| compound | case | functional | remark | result |
|---|---|---|---|---|
| corundum (Al2O3) | carbon substitutional on aluminum adjacent to an oxygen self-interstitial (C_Al–O_i), charge +1, C1 symmetry, local vibrational mode: the 2nd highest of 4, shared by the defect's C and O | RPBE at r2SCAN's lattice | its lab check passed, but had no case like this | harmonic wavenumber 1039 cm-1 |
| one Pt atom on free-standing graphene with a Stone-Wales defect | at the transition state for passing through | r2SCAN+rVV10 | the spin state depends on the k-mesh | local magnetic moment on the Pt atom from Hirshfeld partitioning 0.40 Bohr magnetons; total magnetic moment 2 Bohr magnetons |